In4Al3PAs6 in R3m by MACE-MPA-0 (machine-learned potential) -> single-crystal elastic constant C44 21.50 GPa, ν$_{H}$ 0.321, estimated Vickers hardness (empirical correlation) 3.836 GPa, polycrystalline P-wave velocity 4.572 km s⁻¹, v$_{t}$ (polycrystal) 2.349 km s⁻¹, Debye temperature derived from elastic moduli 263.4 K
ZrPtZn2 in F-43m by DFT (PBEsol) -> single-crystal elastic constant C44 58.09 GPa, polarization-averaged intraband plasma energy 2.780 eV, ρ × λ (directional average) 23.56 10⁻¹⁶ Ω m², ν$_{H}$ 0.413
Pb$_{3}$SnSeTe$_{3}$ in P4/mmm by DFT (PBEsol) -> single-crystal elastic constant C44 15.48 GPa, ν$_{H}$ 0.246, polycrystalline P-wave velocity 3.275 km s⁻¹, v$_{t}$ (polycrystal) 1.900 km s⁻¹, Debye temperature derived from elastic moduli 198.4 K
Hf$_{2}$Ti$_{3}$NbN$_{6}$ in P-6m2 by PET-OMAD-S (machine-learned potential) -> single-crystal elastic constant C44 116.8 GPa, ν$_{H}$ 0.265, polycrystalline P-wave velocity 6.968 km s⁻¹, v$_{t}$ (polycrystal) 3.939 km s⁻¹, Debye temperature derived from elastic moduli 602.1 K
Hg$_{3}$Mg$_{3}$Se$_{5}$Te in P3m1 by DFT (PBEsol) -> single-crystal elastic constant C44 11.26 GPa, ν$_{H}$ 0.372, polycrystalline P-wave velocity 3.322 km s⁻¹, v$_{t}$ (polycrystal) 1.500 km s⁻¹, Debye temperature derived from elastic moduli 164.7 K
InAl2PAs2 in I-4m2 by GFN1-xTB (tight binding) -> single-crystal elastic constant C44 14.24 GPa, ν$_{H}$ 0.378, estimated Vickers hardness (empirical correlation) 2.605 GPa, polycrystalline P-wave velocity 4.593 km s⁻¹, v$_{t}$ (polycrystal) 2.037 km s⁻¹, Debye temperature derived from elastic moduli 239.7 K
SnHgS$_{2}$ in P-3m1 by PET-OMAD-S (machine-learned potential) -> single-crystal elastic constant C44 3.69 GPa, ν$_{H}$ 0.288, polycrystalline P-wave velocity 2.583 km s⁻¹, v$_{t}$ (polycrystal) 1.410 km s⁻¹, Debye temperature derived from elastic moduli 159.9 K
Ag2SbAlSe4 in I-4 by HSE06 hybrid DFT -> single-crystal elastic constant C44 -51.58 GPa
Ba2VO4 in I4/mmm by HSE06 hybrid DFT -> single-crystal elastic constant C44 37.40 GPa, maximum site-projected spin moment 0.843 μB, ν$_{H}$ 0.272, polycrystalline P-wave velocity 5.256 km s⁻¹, v$_{t}$ (polycrystal) 2.939 km s⁻¹, Debye temperature derived from elastic moduli 394.6 K
CsPbBiBr$_{6}$ in P312 by PET-MAD-S 1.6 (machine-learned potential) -> single-crystal elastic constant C44 5.39 GPa, ν$_{H}$ 0.383, polycrystalline P-wave velocity 1.807 km s⁻¹, v$_{t}$ (polycrystal) 0.786 km s⁻¹, Debye temperature derived from elastic moduli 74.34 K
CaH$_{2}$CdO$_{2}$Cl$_{2}$ in P3m1 by MACE-MPA-0+D3(BJ) (machine-learned potential) -> single-crystal elastic constant C44 8.09 GPa, ν$_{H}$ 0.342, polycrystalline P-wave velocity 4.069 km s⁻¹, v$_{t}$ (polycrystal) 1.993 km s⁻¹, Debye temperature derived from elastic moduli 267.1 K
KAgSiF$_{6}$ in P312 by PET-MAD-S 1.6 (machine-learned potential) -> single-crystal elastic constant C44 13.34 GPa, ν$_{H}$ 0.344, polycrystalline P-wave velocity 3.643 km s⁻¹, v$_{t}$ (polycrystal) 1.775 km s⁻¹, Debye temperature derived from elastic moduli 236.3 K
Be$_{2}$MgHgSe$_{4}$ in I-4 by PET-OMat-S (machine-learned potential) -> single-crystal elastic constant C44 37.18 GPa, ν$_{H}$ 0.286, polycrystalline P-wave velocity 4.258 km s⁻¹, v$_{t}$ (polycrystal) 2.330 km s⁻¹, Debye temperature derived from elastic moduli 274.9 K
Ga3AlAsSb3 in P3m1 by PET-OMAD-S (machine-learned potential) -> single-crystal elastic constant C44 24.45 GPa, ν$_{H}$ 0.269, estimated Vickers hardness (empirical correlation) 4.291 GPa, polycrystalline P-wave velocity 4.173 km s⁻¹, v$_{t}$ (polycrystal) 2.346 km s⁻¹, Debye temperature derived from elastic moduli 258.5 K
Cd$_{2}$Zn$_{3}$S$_{3}$Te$_{2}$ in R3m by DFT (PBEsol) -> single-crystal elastic constant C44 17.03 GPa, ν$_{H}$ 0.338, polycrystalline P-wave velocity 4.006 km s⁻¹, v$_{t}$ (polycrystal) 1.983 km s⁻¹, Debye temperature derived from elastic moduli 227.5 K
CdHg$_{6}$Se$_{7}$ in R3m by PET-MAD-S 1.6 (machine-learned potential) -> single-crystal elastic constant C44 11.08 GPa, ν$_{H}$ 0.374, polycrystalline P-wave velocity 2.915 km s⁻¹, v$_{t}$ (polycrystal) 1.308 km s⁻¹, Debye temperature derived from elastic moduli 141.9 K
TaPtCoAl in P4mm by PET-OMat-S (machine-learned potential) -> single-crystal elastic constant C44 123.8 GPa, ν$_{H}$ 0.290, polycrystalline P-wave velocity 4.994 km s⁻¹, v$_{t}$ (polycrystal) 2.715 km s⁻¹, Debye temperature derived from elastic moduli 373.1 K
La2NiCuC in P4/mmm by HSE06 hybrid DFT -> single-crystal elastic constant C44 24.27 GPa, ν$_{H}$ 0.317, polycrystalline P-wave velocity 4.487 km s⁻¹, v$_{t}$ (polycrystal) 2.321 km s⁻¹, Debye temperature derived from elastic moduli 282.1 K
Sn3Si7 in R3m by GFN1-xTB (tight binding) -> single-crystal elastic constant C44 23.26 GPa, ν$_{H}$ 0.318, estimated Vickers hardness (empirical correlation) 4.132 GPa, polycrystalline P-wave velocity 5.274 km s⁻¹, v$_{t}$ (polycrystal) 2.727 km s⁻¹, Debye temperature derived from elastic moduli 311.1 K
Sr2Sn in Fm-3m by DFT-LDA -> single-crystal elastic constant C44 14.65 GPa, ν$_{H}$ 0.258, polycrystalline P-wave velocity 3.575 km s⁻¹, v$_{t}$ (polycrystal) 2.041 km s⁻¹, Debye temperature derived from elastic moduli 198.0 K
Ga$_{5}$PAs$_{4}$ in I-4 by GFN1-xTB (tight binding) -> single-crystal elastic constant C44 38.24 GPa, ν$_{H}$ 0.280, estimated Vickers hardness (empirical correlation) 4.579 GPa, polycrystalline P-wave velocity 4.564 km s⁻¹, v$_{t}$ (polycrystal) 2.524 km s⁻¹, Debye temperature derived from elastic moduli 291.5 K
ZrPtPd2 in P4/mmm by MACE-MPA-0 (machine-learned potential) -> single-crystal elastic constant C44 98.25 GPa, ν$_{H}$ 0.307, polycrystalline P-wave velocity 5.135 km s⁻¹, v$_{t}$ (polycrystal) 2.710 km s⁻¹, Debye temperature derived from elastic moduli 354.5 K
Li$_{2}$CuAs in F-43m by DFT (PBEsol) -> single-crystal elastic constant C44 75.37 GPa, ν$_{H}$ 0.230, polycrystalline P-wave velocity 5.139 km s⁻¹, v$_{t}$ (polycrystal) 3.042 km s⁻¹, Debye temperature derived from elastic moduli 428.0 K
Ti$_{5}$HfSb$_{2}$ in P-4m2 by DFT (PBEsol) -> single-crystal elastic constant C44 12.75 GPa, ν$_{H}$ 0.393, polycrystalline P-wave velocity 4.639 km s⁻¹, v$_{t}$ (polycrystal) 1.949 km s⁻¹, Debye temperature derived from elastic moduli 251.7 K
La2LiCuSi2 in P-6m2 by MACE-MPA-0 (machine-learned potential) -> single-crystal elastic constant C44 37.90 GPa, ν$_{H}$ 0.249, polycrystalline P-wave velocity 4.498 km s⁻¹, v$_{t}$ (polycrystal) 2.599 km s⁻¹, Debye temperature derived from elastic moduli 305.4 K
Ga$_{4}$PAs$_{2}$Sb in P-42m by GFN1-xTB (tight binding) -> single-crystal elastic constant C44 30.89 GPa, ν$_{H}$ 0.309, estimated Vickers hardness (empirical correlation) 3.968 GPa, polycrystalline P-wave velocity 4.420 km s⁻¹, v$_{t}$ (polycrystal) 2.325 km s⁻¹, Debye temperature derived from elastic moduli 265.3 K
AgCuHgSnS4 in I-4 by MACE-MPA-0 (machine-learned potential) -> single-crystal elastic constant C44 24.50 GPa, ν$_{H}$ 0.359, polycrystalline P-wave velocity 3.723 km s⁻¹, v$_{t}$ (polycrystal) 1.744 km s⁻¹, Debye temperature derived from elastic moduli 203.7 K
W$_{2}$Nb$_{4}$C$_{5}$Si in P3m1 by PET-OMat-S (machine-learned potential) -> single-crystal elastic constant C44 109.2 GPa, ν$_{H}$ 0.299, polycrystalline P-wave velocity 6.748 km s⁻¹, v$_{t}$ (polycrystal) 3.611 km s⁻¹, Debye temperature derived from elastic moduli 523.2 K
ScZnGa$_{2}$ in R-3m by PET-MAD-S 1.6 (machine-learned potential) -> single-crystal elastic constant C44 40.54 GPa, ν$_{H}$ 0.317, polycrystalline P-wave velocity 4.670 km s⁻¹, v$_{t}$ (polycrystal) 2.416 km s⁻¹, Debye temperature derived from elastic moduli 309.1 K
YZrN$_{2}$ in R-3m by MACE-MPA-0 (machine-learned potential) -> single-crystal elastic constant C44 136.8 GPa, ν$_{H}$ 0.224, polycrystalline P-wave velocity 7.631 km s⁻¹, v$_{t}$ (polycrystal) 4.553 km s⁻¹, Debye temperature derived from elastic moduli 632.6 K
Ti$_{3}$NbAl$_{2}$N$_{2}$ in P3m1 by PET-MAD-S 1.6 (machine-learned potential) -> single-crystal elastic constant C44 138.6 GPa, ν$_{H}$ 0.192, polycrystalline P-wave velocity 7.799 km s⁻¹, v$_{t}$ (polycrystal) 4.817 km s⁻¹, Debye temperature derived from elastic moduli 666.3 K
Ru3LiSi2 in P4/mmm by PET-MAD-S 1.6 (machine-learned potential) -> single-crystal elastic constant C44 86.25 GPa, ν$_{H}$ 0.252, polycrystalline P-wave velocity 5.881 km s⁻¹, v$_{t}$ (polycrystal) 3.387 km s⁻¹, Debye temperature derived from elastic moduli 484.4 K